Formula  Case  Method  Remark  Core-level O 1s binding-energy shift (relative to its element's mean in the defect-free film) [eV]
amorphous ternary oxide containing indium and gallium in a mole ratio of 1 to 1  O atom (of a hydroxyl; neighbours In at 2.18 Å (which has 6 O), In at 2.22 Å (6 O), In at 2.38 Å (7 O); H at 0.980 Å; 0.98 Å from the defect) at interstitial H (charge +1; as a hydroxyl; nearest metals In at 2.6 Å, In at 2.7 Å, In at 2.7 Å, In at 3.0 Å and Ga at 3.0 Å)  HSE06 ΔSCF on r2SCAN geometries  a learned potential made the glass; includes a lasting rearrangement of the glass; without the cell's charged background, about 0.2 eV higher per unit of positive charge  1.72
In-Ga-Zn oxide (amorphous, 5:1:6 metal atomic ratio)  O atom (neighbours Zn at 1.98 Å (which has 4 O), In at 2.10 Å (6 O), In at 2.15 Å (6 O), In at 2.28 Å (6 O)), quenched, defect-free, sample ID 3  LAK ΔSCF on r2SCAN geometries  not checked against measurements; a learned potential made the glass  -0.22